Calculated properties

the Sc-O bond-breaking step in wet etching of Sc2O3 (modeled by the Sc(OH)F(H2O)-OSc(OH)2(H2O) cluster) by liquid water (3 further explicit waters, in pure water, hydrolysis) was studied in LC-ωPBE-D3(BJ)/SMD//B3LYP-D4 (remark: this method missed its lab check; includes the metal's uptake of water; the metal may hold too few waters; forms with a further bridge, which can be much lower, were left out), where its free energy of the pre-reaction complex with respect to the isolated reactants at 25 °C equals -46.8 kJ mol⁻¹, its ΔG‡ (Sc–O cleavage, 25 °C, vs. separated reactants) equals -4.2 kJ mol⁻¹ and its Gibbs free energy of the product complex relative to the separated reactants at 25 °C equals -29.8 kJ mol⁻¹.
Within scalar-relativistic CCSD(T), a free pair of neutral zinc atoms (lowest electronic state found, relative to the separate atoms) (remark: not checked against measurements; less sure, as one determinant describes the pair poorly) is found to have an interaction energy ΔE_int at 0.9 Å of 168.1 eV.
Within r2SCAN on r2SCAN+rVV10 geometries, the reaction Si-O + H2O → Si-OH + H-O of one molecule with one Si-O bond in fluorosilicate glass (SiOF) with 7% F (modelled as Si36F8O68) (mean over 3 typical bonds) (remark: barely checked against measurements; the glass is a bond-switching model; probably about 0.2 eV too low, to judge by coupled cluster on molecules) is found to have a transition state energy ETS (referenced to the free gas and pristine glass) of 1.49 eV and an activation energy relative to the molecule's lowest-energy state next to the bond of 1.54 eV.
Within DD-r2SCAN, a H_i-Si_Y pair in cubic Y2O3 (in its lowest form at each charge) (remark: not checked against measurements) is found to have a lowest eigenvalue of the elastic dipole tensor in charge state 0 (positive for lattice expansion) of -1.5 eV, a P2 (q = 0), elastic dipole tensor eigenvalue with P1 ≤ P2 ≤ P3 (positive for expansion) of -1.5 eV and a largest principal value of the elastic dipole tensor in charge state 0 (positive for lattice expansion) of 5.4 eV.
a single gas-phase pair of neutral Sb and Ba atoms (lowest electronic state found, classical scattering by the repulsive part of the potential, by centre-of-mass energy) was studied in scalar-relativistic r2SCAN (remark: not checked against measurements), where its diffusion cross section at 100 eV equals 6.33 Å², its diffusion cross section at 300 eV equals 3.90 Å², its diffusion cross section at 1000 eV equals 2.15 Å² and its diffusion cross section at 3000 eV equals 1.14 Å².
Within HISS, Pt on Ga's site in zinc-blende GaAs in F-43m (net spin 0 μB at charge -1 and 1 μB at charge -2) (remark: the spin is unsure; a lower electronic state was found; other motions may carry the capture; the carrier changes its orbital on the way; such barriers missed their lab check, and real ones can be far lower) is found to have a nonradiative hole capture barrier in the Marcus approximation, charge state -2 before capture of 1.13 eV.
Within RPBE on rescaled r2SCAN geometries, a free-standing 0.63 nm thick (0001) film of VSi2 in P6222 (3 atomic layers, 300 K, current along [11-20]) (remark: not checked against measurements) is found to have a conductance per unit width in the ballistic limit of 2.01 G₀/nm, a ballistic electrical conductance divided by cross-section area of 0.244 ×10¹⁵ S/m², a per-area ballistic conductance ratio (G/A)/(G/A)_bulk of 0.586, a ratio of electrical conductivity to that of the bulk for a common constant relaxation time of 0.898 and a majority-spin fraction of the ballistic conductance of 33 %.
Al(N(CH3)3) adsorbed on W(110) was studied in rev-vdW-DF2, where its Bader charge on the adsorbate (net) equals 1.07 e, its work function shift on adsorption at 1 adsorbate per 1.14 nm² equals -1.87 eV and its top harmonic vibrational frequency of the adsorbed species equals 3039 cm^-1.
Within HSE06-D3(BJ)//r2SCAN+rVV10, the etch step (*O)2SiF2 + FNO(g) → (*O)SiF3 + *ONO (FNO breaking the Si-O back bond) on OH-terminated α-quartz SiO2(0001) (geminal silanols, 9.7 OH/nm²) (1.44 nm² cell) is found to have a calculated electronic band gap of the thin slab prior to the step, with surface states included of 7.41 eV, a pre-reaction highest occupied energy level of the slab with respect to vacuum of -9.11 eV, a slab LUMO energy vs. vacuum before the reaction step of -1.70 eV and a calculated electronic gap of the thin slab model with surface-bound products, counting surface states of 4.79 eV.
Within ωB97M-V//ωB97X-D3(BJ), the gas-phase dissociation Ge(OEt)⁻ → Ge + OEt⁻ (remark: not checked against measurements; an atom's spin-orbit lowering may be too small) is found to have a ΔE of dissociation at 0 K of 2.67 eV.
Within DFT (PBEsol), the band of the Si-H stretch of SiH bonded to three Si (one mode per cell) at the reacting site after the step Si2H5* → SiH* + SiH4(g) (at two bonded surface atoms (Si-Si2H5 and Si-H)) on otherwise H-covered Si(110) (1.3 nm² cell) (remark: the product may have lower forms) is found to have a harmonic frequency of 2110 cm^-1.
Within HSE06 hybrid DFT, the Si_N defect in β-Si3N4 in P63/m, No. 176 (in its lowest form at each charge) (remark: the supercell may bias an open shell's anisotropy; not checked against measurements) is found to have a strain derivative of the defect formation energy, dE_f/dε, for biaxial tension in the (001) plane, q = +2, EF at the VBM of -630 meV/%, a dE_f/dε for uniaxial stress ∥ [100] (ε > 0 in tension, q = +2, EF = E_VBM, min. over orientations) of -231 meV/% and a maximum strain derivative of the defect formation energy over orientations, uniaxial tension along [100], charge state +2, Fermi level at the VBM of -145 meV/%.
an O vacancy near the interface of Al2O3 on Al0.25Ga0.75N(0001) (1.7 Å into the amorphous Al2O3 from interface 2, the N face, (000-1), of Al0.25Ga0.75N against Al2O3, at a site bonded to 3 Al) was studied in HSE06 hybrid DFT (remark: one site in one model; shallow levels aren't counted; the defect moves or rebonds away from this site; a lower structure may be missing), where its stable charge state at the VBM of Al0.25Ga0.75N equals 2 e and its stable charge state at the CBM of Al0.25Ga0.75N equals 0.00 e.
Within r2SCAN with half a core hole, an O atom (neighbours In at 2.07 Å (which has 5 O), In at 2.15 Å (6 O), In at 2.19 Å (6 O)) in amorphous oxide with a metal composition of In:Ga:Zn = 10:1:1 (defect-free, quenched sample 2, 1 eV broadening, energy scale calibrated to ZnO's measured peak) (remark: such values missed their lab check; a learned potential made the glass) is found to have an O K-edge onset energy (σ = 0.25 Mb) of 530.87 eV, a spectral centroid Ec of the oxygen K-edge absorption in the range 528 to 548 eV of 538.23 eV, a position of the 1st of 3 absorption peaks at the O K edge of 533.6 eV, a position of the 2nd of 3 oxygen K-edge absorption peaks of 539.0 eV and a photon energy at the 3rd of 3 O K-edge absorption maxima of 541.3 eV.
the thermal ALD cycle MoF5 / purge / CH3CH2OH / purge for Mo on Mo(110) (doses: 10 Pa for 2 s then 100 Pa for 10 s, with 5 s purges) was studied in a mean-field microkinetic model on RPBE//rev-vdW-DF2 (worse than guessing on published processes) (remark: this model missed its lab check; etching, with solid Mo2C favoured; that may be false, as this functional puts deposition too far uphill; etching may be this functional's error), where its net growth per cycle of molybdenum at a deposition temperature of 400 °C equals -0.74 atoms/nm².
the aqueous cleavage of the Al-N bond of [Al(OH)3-NH2]⁻ (a cluster model of AlN in an alkali) by acid hydrolysis with H3O⁺ (3 further explicit waters, etchant at 1 mol/L, hydrolysis) was studied in ωB97M-V/C-PCM//B3LYP-D4 (remark: this method missed its lab check; the change with temperature is unreliable; the metal has fewer neighbors than in many solids, so may react far more easily than its film; the metal may hold too few waters; ωB97M-V's barriers on metals are below measured ones), where its common logarithm of the transition-state theory (TST) rate per bond per second in 1 molar etchant at 80 °C equals 9.4 and its common logarithm of the transition-state theory (TST) rate per bond per second in 1 molar etchant at 160 °C equals 10.3.
Within PBE0-D3(BJ)//ωB97X-D3(BJ), the gas-phase dissociative electron attachment e⁻ + ScCl3(SMe2) → ScCl2(SMe2)⁻ + Cl (remark: not checked against measurements; a ground state's spin is unsure) is found to have a thermochemical threshold at 0 K of 4.71 eV.
Within HSE06 on r2SCAN geometries, a Ga atom (neighbours O at 1.81, 1.85 and 1.87 Å; H at 1.62 Å; nearest metal Zn at 2.71 Å; 1.62 Å from the defect) at an O vacancy holding two H (charge +2; as one H on metal and a hydroxyl; the missing O was bonded to 2 In and 1 Ga; nearest metals Ga at 1.7 Å, In at 2.0 Å, In at 2.3 Å, In at 3.6 Å and Zn at 4.6 Å) in InGaZnO4 in a low-density amorphous state at 4.75 g/cm³ (remark: such values missed their lab check; a learned potential made the glass) is found to have a C_Q(⁷¹Ga) of 12.7 MHz and an asymmetry ηQ of the quadrupole coupling tensor of 0.82.
Within DFT (PBEsol), the RhAl(110)/TiN(111)/RhAl(110) sandwich with CsCl-type RhAl and 7 atomic planes of N-terminated rock-salt TiN (listed from the bottom up, matched at 6:10:6 surface cells, strained by up to 1.7%, each crystal's close-packed rows turned from the last one's by 19° then 19°) (remark: the same calculation in r2SCAN missed its lab check; an idealized interface) is found to have a Wad (TiN/upper RhAl) of 2.57 J/m^2.
H⁻ production by DEA to gas-phase BeH2 with BeH as the neutral fragment was studied in ωB97M-V//ωB97X-D3(BJ) (remark: not checked against measurements), where its thermochemical threshold at 0 K equals 3.35 eV.
Within r2SCAN+SOC + Boltzmann transport with a constant relaxation time, Ir2P in Fm-3m (r2SCAN structure) (remark: the same calculation in r2SCAN missed its lab check on Hall coefficients for a constant mean free path; the lattice has imaginary phonons at 295 K in one or more functionals) is found to have an ordinary RH (295 K, B → 0) of 1.46 ×10⁻¹⁰ m³/C.
Within r2SCAN meta-GGA, hydrogen interstitial defect in amorphous In-Ga-Zn oxide of metal composition In:Ga:Zn = 2:2:1 (charge +1, as a hydroxyl whose O is bonded to In at 2.18 Å, In at 2.23 Å, In at 2.32 Å, with the next O 1.58 Å from H) (remark: a learned potential made the glass; this method's wavenumbers just missed their lab check) is found to have an O-H stretching mode frequency (harmonic) of 2808 cm^-1, a d(O–H) of 1.013 Å and a Bader net charge on hydrogen of 0.63 e.
A surface Hf atom (bonded to 6 O, and to Ru of the adsorbate; 1.9 Å below the adsorbate-free surface's top heavy atom) beside the adsorbed product of the step O-H* + Ru(EtCp)2 → O-Ru(EtCp)* + EtCpH on hydroxylated monoclinic HfO2(-111), with 2.3 terminal OH and 2.3 bridging OH per nm² (coverage 0.76 per nm²) was studied in r2SCAN+rVV10 (remark: the product may have lower forms), where its shortest Hf–O bond length equals 2.00 Å, its largest bond length d(Hf–O) equals 2.21 Å and its surface–adsorbate Hf–Ru bond length equals 2.83 Å.
The reaction N2(g) → N2* (addition to dangling bonds; one N atom bonds to each site) at an atom of a step's edge and a top atom bonded to it (bare Si and bare C) on 4H-SiC(000-1) with single-bilayer steps and hydrogen passivation everywhere but the reaction site (2.62 nm² cell) was studied in transition-state theory on RPBE//r2SCAN+rVV10 (remark: r2SCAN+rVV10 missed its lab check on barriers), where its log10(rate/s⁻¹) per free site from the gas at 1 Torr, 1100 °C equals -3.5, its log10(rate/s⁻¹) per free site from the gas at 1 Torr, 1350 °C equals -2.6 and its log10(rate/s⁻¹) per free site from the gas at 1 Torr, 1600 °C equals -1.9.
Co(CO) adsorbed on Si-terminated CoSi2(111) precovered with 2.7 Co per nm² (1.12 nm² cell) was studied in rev-vdW-DF2 (remark: this method missed its lab check on clean surfaces), where its E_f (vs. Co(s), CH4(g), H2O(g), H2(g)) equals 0.81 eV and its ΔΔE_ads vs. clean surface (positive = weaker binding) equals 0.32 eV.
Within PBEsol + Boltzmann transport with a constant mean free path, orthorhombic Pt3Si (r2SCAN structure, axes c < a < b) (remark: the same calculation in r2SCAN missed its lab check) is found to have a 295 K Hall concentration (unsigned, from the mean Hall coefficient) of 1.16 ×10²² cm⁻³ and a Hall mobility at 295 K normalized to a 1 nm mean free path of 1.86 cm²/Vs.
CH2 adsorbed on Al-terminated γ-TiAl(110) was studied in optB88-vdW//rev-vdW-DF2 (remark: the same calculation in rev-vdW-DF2 missed its lab check), where its formation energy relative to CH4(g) and H2(g) equals 0.51 eV.
an isolated pair of neutral Kr and Cd atoms (lowest electronic state found, classical scattering by the repulsive part of the potential, by centre-of-mass energy) was studied in scalar-relativistic Hartree-Fock (remark: not checked against measurements), where its diffusion cross section at 100 eV equals 4.99 Å², its diffusion cross section at 300 eV equals 3.11 Å², its diffusion cross section at 1000 eV equals 1.75 Å² and its diffusion cross section at 3000 eV equals 0.909 Å².
The reaction Si2H6(g) → SiH3* + SiH3* (dissociative adsorption; the two halves go to the two atoms of one dimer) at whichever two nearby dimer atoms give the lowest path (bare Ge and bare Ge) on clean Ge(3 ML)/Si(001)-(2×1) (2.36 nm² cell) was studied in r2SCAN+rVV10, where its smaller of the two new silicon–germanium bond lengths in the product structure equals 2.37 Å and its final-state Si–Ge bond length (longer of the two bonds formed) equals 2.38 Å.
Within RPBE, TiN in Fm-3m, No. 225 (in biaxial tension in (111), equal strains in the plane, free along its normal) (remark: past the first instability in r2SCAN) is found to have an in-plane Cauchy stress (σ1 + σ2)/2 under 10% biaxial strain of 38.4 GPa, an in-plane Cauchy stress (σ1 + σ2)/2 under 12% biaxial strain of 42.8 GPa, an in-plane Cauchy stress (σ1 + σ2)/2 under 14% biaxial strain of 46.3 GPa, an in-plane Cauchy stress (σ1 + σ2)/2 under 16% biaxial strain of 48.8 GPa, an in-plane Cauchy stress (σ1 + σ2)/2 under 18% biaxial strain of 49.9 GPa and an in-plane Cauchy stress (σ1 + σ2)/2 under 19% biaxial strain of 49.6 GPa.
Within r2SCAN+rVV10, non-polar orthorhombic (Pbcn) HfO2 with uncompensated vacancies on 3.12% of the O sites (clamped to the polar phase's (001) plane at 0% biaxial strain, in its own lowest orientation, Hf32O62 cell) is found to have a volume per cation of 36.62 Å3 and a mean biaxial stress (tension positive) of 5.0 GPa.
Within r2SCAN meta-GGA, an O atom (bonded to 1 In, 1 Ga and 1 Zn; 3.69 Å from the defect) at an O vacancy (charge +2; the missing O was bonded to 1 In, 2 Ga and 1 Zn; nearest metals Zn at 2.0 Å, In at 2.1 Å, Ga at 2.2 Å, Ga at 2.3 Å and In at 3.7 Å) in amorphous oxide with a metal composition of In:Ga:Zn = 3:1:2 (remark: not checked against measurements; a learned potential made the glass; includes a lasting rearrangement of the glass; without the cell's charged background, about 0.2 eV higher per unit of positive charge; with the core hole its sign may differ) is found to have an O 1s BE shift (initial state only) vs. mean O BE of the defect-free film of -0.14 eV and an initial-state contribution to the O 1s binding energy shift, referenced to the same atom with no defect present of 0.09 eV.